PW91 run on rhombohedral SrAl2TiO6 (R32), pressurized to 5 GPa (remark: doubtful) finished: electron effective mass = 1.67 m_0
LDA (VWN) run on rhombohedral Y6ScGaN8 (R-3m) (remark: doubtful: the gap is so narrow that the bands may be inverted) finished: electron effective mass = 0.23 m_0
SCAN run on tetragonal Ba2TiSnO6 (P4/mmm), under biaxial strain of +2% in the (110) plane, other dimensions fixed finished: electron effective mass = 0.38 m_0
LDA run on monoclinic YNbO4 (P2_1/c), under biaxial strain of -1.5% in the (100) plane, other dimensions fixed (remark: doubtful) finished: electron effective mass = 0.62 m_0
PBE run on MgZnO2 (P-4m2), -2.4% biaxial strain in the (110) plane, other dimensions held finished: electron effective mass = 0.28 m_0
BLYP run on orthorhombic ordered Sn0.75Si0.25O2 (Pmmm) finished: electron effective mass = 0.21 m_0
vdW-DF-cx run on WMoS2Se2 (Pm), +3% biaxial strain in the (001) plane finished: electron effective mass = 0.43 m_0
r2SCAN run on trigonal B5Al3N8 (P3m1) finished: electron effective mass = 0.56 m_0
PBEsol run on YAlO3 (R32), +1.2% uniaxial strain along [1-100] finished: electron effective mass = 0.48 m_0
r²SCAN+rVV10 run on rhombohedral YGaN2 (R-3m) finished: electron effective mass = 0.42 m_0
PBE run on LaYTa2O8 (P2), +1.6% biaxial strain in the (001) plane (remark: doubtful: the k-points may have missed a band edge, or a crossing of bands) finished: electron effective mass = 1.81 m_0
PBEsol run on HfZrO4 (P21/m), -0.8% biaxial strain in the (001) plane finished: electron effective mass = 0.80 m_0
AM05 run on trigonal La2YAl3O9 (P-3m1), [11-20] axis strained uniaxially by +0.8% finished: electron effective mass = 0.51 m_0
PBEsol run on orthorhombic MgZnSiO4 (Imma) finished: electron effective mass = 0.33 m_0
LDA run on trigonal AlBN2 (P3m1), under biaxial strain of -1% in the (0001) plane finished: electron effective mass = 0.50 m_0
optB88-vdW run on SrC2-II (C2/c), -3% uniaxial strain along [001], other dimensions held finished: electron effective mass = 0.48 m_0